Calculated properties

compound  symmetry  theory  result
Pt₂CoGa intermetallic  I4/mmm  r2SCAN  Vzz(Co) -2.13 ×10²¹ V/m²; EFG asymmetry parameter η at the Co site 0.00; Co NQCC (absolute value) 21.6 MHz; max. NQR freq. (Co) 4.63 MHz; Vzz(Ga) -1.49 ×10²¹ V/m²; EFG asymmetry parameter η at the Ga site 0.00
strontium rhodium silicide SrRhSi  P2₁3  r2SCAN  formation energy -0.78 eV per atom
Fe₅Al₄ intermetallic  I4/mmm  r2SCAN  450 nm reflectance 51 %; 550 nm reflectance 49 %; 633 nm reflectance 53 %; 650 nm reflectance 55 %
Na6 O6 Se1  R3̄  r2SCAN  mean Bader atomic volume of sodium 8.9 Å3; mean Bader atomic volume of selenium 7.0 Å3; mean Bader atomic volume of oxygen 16.5 Å3
Ni₃Cu intermetallic  C2/m  r2SCAN  plasma frequency ωp 6.38 eV; r.m.s. Fermi speed 4.40 ×10⁵ m/s; ρ·λ 6.88 ×10⁻¹⁶ Ω m²; minimum plasma energy ħω_p 5.89 eV; largest principal plasma frequency 6.81 eV; ρ × λ (best axis) 5.63 ×10⁻¹⁶ Ω m²
Ni1 O4 Te1  Imma  r²SCAN+U  Vzz(Ni) 5.81 ×10²¹ V/m²; EFG asymmetry parameter η at the Ni site 0.08; Ni NQCC (absolute value) 22.8 MHz; max. NQR freq. (Ni) 11.4 MHz; Vzz(Te) -26.8 ×10²¹ V/m²; EFG asymmetry parameter η at the Te site 0.50
Br2 Cl4 K2 Np1  C2/m  r²SCAN+rVV10 shifted to the HSE06 gap  E_onset (direct absorption, α = 1/μm) 3.54 eV; computed blueshift of the absorption onset from the bandgap 0.16 eV; E_onset (direct absorption, α = 10/μm) 4.59 eV; direct absorption coefficient at 589 nm 0.00 per μm; limiting efficiency of a 0.5-micrometre-thick solar cell based on the direct absorption spectrum 0.7 %
As2 O7 Zr1  P2₁/c  r2SCAN  number of 2p electrons per oxygen atom in filled states 4.9; occupied O 2p band center relative to the valence band maximum -2.03 eV
AgAlSeS  Cc  r2SCAN  Vzz(Se) -11.2 ×10²¹ V/m²; EFG asymmetry parameter η at the Se site 0.80; Vzz(S) -4.40 ×10²¹ V/m²; EFG asymmetry parameter η at the S site 0.92; S NQCC (absolute value) 7.38 MHz; max. NQR freq. (S) 4.18 MHz
potassium aluminum arsenide K₃AlAs₂  P1̄  r²SCAN+rVV10  incompressibility 20 GPa
Sc₅ZrIr₄ intermetallic  P4/mmm  r2SCAN  bare Drude plasma energy 3.44 eV; lowest principal unscreened plasma frequency 2.29 eV; lowest plasmon frequency 13.33 eV; plasmonic figure of merit −ε′/ε″ at 633 nm 0.45; solar absorptance αs (opaque) 38 %; daylight transmittance of a 10 nm film 32 %
MgCrB4  I-4m2  r2SCAN  (ρλ)_max (worst transport axis) 87.0 ×10⁻¹⁶ Ω m²
AgCdCl4  P21/c  r²SCAN+rVV10  hull distance 17 meV/atom; E_coh per atom 2.61 eV per atom; crystallographic density Dx 4.18 g/cc
CuAuAl2Se4  I-42m  HSE06  computed minimum direct band gap 1.35 eV; computed band gap with SOC 1.29 eV; computed direct gap Eg,dir with spin-orbit coupling included 1.29 eV
Ta₃Co intermetallic  Pm3̄n  r2SCAN  Vzz(Ta) 26.7 ×10²¹ V/m²; EFG asymmetry parameter η at the Ta site 0.02; Ta NQCC (absolute value) 2043 MHz; max. NQR freq. (Ta) 438 MHz; Vzz(Co) -0.43 ×10²¹ V/m²; EFG asymmetry parameter η at the Co site 0.66
scandium niobium cobalt boride Sc₂NbCo₅B₂  P4/mbm  r2SCAN  V/N 11.7 Å³ per atom
lanthanum palladium tin germanide La₂Pd₄SnGe₃  P4̄m2  r2SCAN  partial DOS of Ge 4p states at EF per eV and Ge atom 0.57
silver manganese chloride Ag₅MnCl₈  I4̄  r²SCAN+U+rVV10  V/N 21.9 Å³ per atom
YMgSn  I4/mmm  r2SCAN  partial DOS of Y 4d states at EF per eV and Y atom 0.60; partial DOS of Sn 5s states at EF per eV and Sn atom 0.010; partial DOS of Sn 5p states at EF per eV and Sn atom 0.23
Nd3Ni6Si2  Im-3m  r2SCAN  L* value 83; a* value 4; b* coordinate in CIELAB colour space 13; C* 14
CrCm₂O₆  C2/c  r2SCAN  abs(ms) on Cm (SOC) 6.17 Bohr magnetons
Sc₄PdAl intermetallic  F4̄3m  r2SCAN  number of interstitial electrons per formula unit 0.24
La2MgAu4Ge3  P-4m2  r2SCAN  partial DOS of La 5d states at EF per eV and La atom 0.62; partial DOS of La 4f states at EF per eV and La atom 0.089; partial DOS of Au 5d states at EF per eV and Au atom 0.079; partial DOS of Ge 4s states at EF per eV and Ge atom 0.024; partial DOS of Ge 4p states at EF per eV and Ge atom 0.28
Pd₃Cu₄Au₄ intermetallic  Immm  r2SCAN  V/N 14.7 Å³ per atom